Calculations on MnAu3 (I4/mmm) with GGA-PBEsol (remark: not the ground state) yield a v_t (polycrystal) of 1.459 km/s and a Debye temperature from elastic wave velocities of 193.5 K.
With EAM (force field), we obtain for Ag4Ni5 (I4/mmm) a single-crystal elastic constant C44 of 60.70 GPa, a ν_H of 0.361, a longitudinal sound velocity v_l (polycrystalline) of 3.919 km/s, a v_t (polycrystal) of 1.826 km/s and a Debye temperature from elastic wave velocities of 254.1 K.
With LDA, we obtain for CaLa2HfO6 (P-6m2) (remark: doubtful: the gap is so narrow that the bands may be inverted) a harmonic average of the effective mass of holes over crystal directions of 7.348 m₀.
Calculations on Ti3MoC3N (R3m) ((10-10) biaxial strain, ε = -2.25%) with PET-MAD-S 1.6 (machine-learned potential) yield a cell volume per atom of 9.8 Å³ per atom.
With MACE-MPA-0 (machine-learned potential), we obtain for Mg3La4Sn (R-3m) an E_form of -0.30 eV/atom.
Calculations on Hf4TiAl3 (Fmmm) with CHGNet 0.3.0 (machine-learned potential) yield a cell volume per atom of 19.2 Å³ per atom.
Calculations on LuNb2Al4 (I4/mmm) ((001) biaxial strain, ε = +1%) with PET-MAD-S 1.6 (machine-learned potential) yield a strain energy E_s of 2.455 meV per atom and a half-trace of the in-plane stress tensor (compression negative) of 2.153 GPa.
Calculations on K4Au2PBi (Amm2) (ε_[100] = +1%, uniaxial) with GGA-PBEsol yield a cell volume per atom of 31.4 Å³ per atom.
With LDA, we obtain for Hf2VSi2 (P4/mbm) a cell volume per atom of 15.7 Å³ per atom.
With r2SCAN+D3(BJ), we obtain for Sb4TeSe3Cl4 (P3m1) ((0001) biaxial strain, ε = -1.6%) a cell volume per atom of 28.9 Å³ per atom.
Calculations on ordered In0.25Al0.75P (Amm2) ((100) biaxial strain, ε = +1%) with GGA-PBEsol yield a longest P–neighbour distance in the first coordination sphere of 2.525 angstrom and an out-of-plane strain ε_⊥ for the (100) orientation of -0.653 %.
Calculations on CsNiO2 (Cmcm) (ferromagnetic) with WC yield a highest spin magnetic moment among all atomic sites of 0.636 μ_B.